Computed values

1L-GeS in the SnS-type phase, ε_armchair = +2%, zigzag axis fixed, relaxed from a polar configuration by PBEsol (remark: not checked against measurements) -> 2D normal stress along the armchair axis (tension positive, compression negative) 0.45 N/m, σ_2D along the zigzag direction (tensile > 0) 0.53 N/m